First-principles data

A B-for-C substitution neighboring an O-for-C substitution in 4H-SiC (ground-state configuration in each charge state) was studied in DD-r2SCAN (remark: not checked against measurements), where its lowest principal value of the elastic dipole (positive if it expands the crystal) (charge 0) equals 2.3 eV, its middle principal value of the elastic dipole (positive if it expands the crystal) (charge 0) equals 4.9 eV and its highest principal value of the elastic dipole (positive if it expands the crystal) (charge 0) equals 21.0 eV.